Simulation summary

We ran r2SCAN+rVV10 on Ba2EuI6 (P-62m) and found that its electron density of states mass is 0.32 m_e, its effective density of conduction states at 300 K is 4.6e+18 per cm³, its distance to the next conduction band of its spin is 1.00 eV, its distance to the conduction bottom of the other spin is 0.07 eV, its hole density of states mass is 38 m_e and its effective density of valence states at 300 K is 6e+21 per cm³.
We ran r2SCAN on AsBiO₃ (P2₁/c, monoclinic) and found that its electron density of states mass is 1.7 m_e, its effective density of conduction states at 300 K is 5.7e+19 per cm³, its distance to the next conduction band is 0.09 eV, its hole mass is 1.9 m_e, its hole density of states mass is 3.0 m_e and its effective density of valence states at 300 K is 1.3e+20 per cm³.